Computed values

MnSc2Se2S2 (Cm), (0 1 0) facet
functional: r2SCAN
adsorption energy of intact H2 (r²SCAN): -0.19 eV

Mg2SnSiP4 (Pc), aluminum-for-silicon substitution
functional: the study of a defect in HSE06 (with r2SCAN+rVV10's lattice and size correction)
HSE06 donor charge transition level below the conduction band minimum: 2.14 eV
acceptor transition level of the defect above the valence band maximum (HSE06): 0.25 eV
HSE06 ionization energy of the deepest defect level, measured from the nearer band edge: 0.25 eV

iron aluminum carbide (Fe6Al2C) (Fm-3m)
functional: r2SCAN
highest magnetic moment on any atom: 2.39 Bohr magnetons
saturation magnetization: 0.00 T
abs(P(E_F)): 0.00 %
ferromagnetic stabilization energy relative to the lowest competing magnetic order: -5 meV per magnetic atom

Nb2In2C (P63/mmc)
functional: r2SCAN
net magnetization: 0.00 μB/atom

K-Na compound K2Na (P42/mnm)
functional: r2SCAN
incompressibility: 4 GPa

Ba2Pd3PtTl2In2 (Pm), (1 0 0) facet
functional: r2SCAN
specific surface energy: 0.68 J/m^2

MgGaAlSi10O24 (P1)
functional: PBEsol
density: 1.70 g/cc
signed distance to the hull of all other phases (positive above): 73 meV atom⁻¹

K19BaO(CN2)8F3 (C2), (4 0 -1) facet
functional: r2SCAN+rVV10
ionization energy: 3.68 eV

lanthanum indium sulfide (LaInS2) (P63/mmc)
functional: r2SCAN+rVV10
net magnetization: 0.00 μB/atom

Ti8OsSi15O48 (P1)
functional: r2SCANh
ΔH_f: -3.01 eV/atom

B1 calcium sulphide, hydrogen at an interstitial site
functional: r2SCAN
interstitial hydrogen binding energy: -2.14 eV
effective volume of one added hydrogen atom: 2.2 Å³
H-induced change in net cell magnetic moment (one atom added): 1 Bohr magnetons

pyrite-type MgSe2 (Pa-3)
functional: r2SCAN
density: 4.46 g/cc
signed distance to the hull of all other phases (positive above): -14 meV atom⁻¹